Simulation summary

We ran hybrid DFT (HSE06) on interstitial C near the interface of SiO2 on 4H-SiC(11-20) (4.7 Å into the amorphous SiO2 from interface 1, bonded to 2 O + 1 Si at charge +2, bonded to 1 O + 2 Si at charge -2) (remark: one site in one model; one charge is only metastable; not converged with the cell's size; this method missed its lab check) and found that its vertical charge transition level (charge -2 to -1) above the valence-band maximum of 4H-SiC is 2.20 eV, its structural relaxation energy after vertical charging, q = -2 to q = -1 is 1.39 eV and its mass-weighted atomic displacement on charge capture or emission, ΔQ (-1/-2) is 2.8 amu^½ Å.